Simulation summary

PBE+D3 gives chalcopyrite-type SnZnP2 an average volume per atom of 22.4 Å^3/atom.
r²SCAN predicts that cubic perovskite MnTlCl3 in Pm-3m has an average volume per atom of 25.1 Å^3/atom.